Calculations on a vacuum-separated ZrO2 (111) slab containing 6 cation planes and constructed from the non-centrosymmetric orthorhombic structure (space group Pca2_1) (c-polarized, +P face with 1 extra OH⁻ and −P face with 1 extra H⁺, doped 2 Al for Zr with 1 O vacancy per 46 Å² cell, dopants at the +P surface) with r2SCAN+rVV10 (remark: not checked against measurements; includes a lasting rearrangement of the host) yield a mean effective coordination number of Al of 4.95, a mean bond length of Al of 1.883 Å, a mean Bader charge of Al of 2.50 e, a shortest distance from Al to Al of 2.91 Å, a shortest distance from Al to O vacancy of 2.48 Å and a mean change in the bond vectors far from the dopants of 0.01 Å.